Simulation summary

crystal  symmetry  system  method  remark  A_iso(¹⁷⁷Hf) [MHz]  dipolar ¹⁷⁷Hf hyperfine coupling constant T (A∥ = a_iso + 2T) [MHz]
o-hafnia  Pca2_1  Ti_Hf defect, charge -1, spin 1/2, about C1 symmetry, nucleus: Hf with 7 O at 2.05 to 2.29 Å, 3.37 Å from the atom with the most spin  PBEsol on HSE06 geometries  hardly checked against measurements for such a metal; the electron may be partly the host's own; the isotropic part lacks core polarization  8.03  -0.28